crystal & symmetry & system & method & remark & result \\
\hline
Mn2AlO6 & - & (10-10) film, about 8 Å thick (on the ordered crystal's own axes) & HSE & doubtful & theoretical band gap 0.68 eV \\
tetragonal FeCoPd₂P₂ & #115 & - & r²SCAN & - & volume 12.5 Å³/atom \\
Co7Al12 & P-1 & Ge substituting for Al (site 4 of 6), 1 in 24 & r²SCAN & - & substitution energy 0.25 eV \\
monoclinic W₂Mo₂S₅Te₃ & #6 & neutral point defect v_Te (site 2 of 3), 24-atom simulation cell, with respect to the elemental phases & DFT-LDA & doubtful: it includes the strain energy of another functional's geometry & defect formation energy 2.84 eV \\
monoclinic MgCu₂SiSTe₃ & #8 & - & HSE & - & theoretical band gap 1.78 eV \\
triclinic Ca₂Au₈Sn & #2 & neutral point defect v_Au (next to 4 Au and 2 Sn), 33-site supercell & GGA-PBEsol & - & density of states within about 0.4 eV of the Fermi level 0.341 states/eV per atom \\
orthorhombic Zr₃IrN & #63 & neutral point defect Zr_Ir, 30-atom simulation cell, with respect to the elemental phases & r²SCAN & - & defect formation energy 3.23 eV \\
Zr₂TaSe₆ & - & isolated sheet & DFT-LDA & - & density of states within about 0.4 eV of the Fermi level 0.407 states/eV per atom \\
eta-manganese(II) nitride (101) surface & #139 & t_film = 10.9 Å & r²SCAN & not the ground state & surface energy 1.82 J/m2 \\
A15 Cr₃Ir & - & - & HSE12 & - & density of states within about 0.4 eV of the Fermi level 0.663 states/eV per atom \\
monoclinic IrCo₂ & #12 & - & r²SCAN & - & volume 12.2 Å³/atom \\
Ti4CO5 & C2/m & (100) surface, 12.2 Å film & HSE & - & theoretical band gap 0.00 eV \\
rhombohedral Mn₃Fe₂Co₂ (112̄0) surface & #166 & t_film = 3.6 Å & HSE & doubtful & work function 3.61 eV \\
triclinic Mo₃VS₃Te₅ & #1 & point defect W_Mo (site 1 of 3), site fraction 1/6 & optB88-vdW & doubtful: it includes the strain energy of another functional's geometry & substitution energy 0.26 eV \\
tetragonal BaYCo₄P₄ & #123 & - & HISS & - & theoretical band gap 0.00 eV \\
WCo2Pt & I-4m2 & (100) surface, 3.7 Å film & r²SCAN & - & surface energy 2.73 J/m2 \\
In4PAs3 & R-3m & - & MACE-MPA-0 (machine-learned potential) & - & lowest optical phonon at the zone centre (negative if imaginary) 48.64 cm⁻¹ \\
tetragonal Hf₂Pd₃Ag (110) surface & #99 & t_film = 9.7 Å & r²SCAN & - & surface energy 1.65 J/m2 \\
tetragonal ordered Mg₂Si₀.₅Ge₀.₅ & #123 & - & GGA-PBEsol & - & volume 21.2 Å³/atom \\
tetragonal HfZr₁₂Zn₃ & #123 & neutral point defect Zr_Zn (site 1 of 2), 32-site supercell & r²SCAN & - & density of states within about 0.4 eV of the Fermi level 1.078 states/eV per atom \\
V3W2Mo3 & Immm & (100) surface, 7.7 Å film & AM05 & doubtful: it includes the strain energy of another functional's geometry & surface energy 3.81 J/m2 \\
monoclinic Ba₈Pt₃Pd₂ (110) surface & #12 & t_film = 7.6 Å & r²SCAN & - & density of states within about 0.2 eV of the Fermi level 0.617 states/eV per atom \\
monoclinic SrS₂ (strontium disulfide) & #15 & point defect Cl_S, site fraction 1/16 & rev-vdW-DF2 & - & theoretical gap between filled and empty levels 0.000 eV \\
tetragonal CaIrNiP₂ & #119 & - & GGA-PBEsol & - & volume 14.8 Å³/atom \\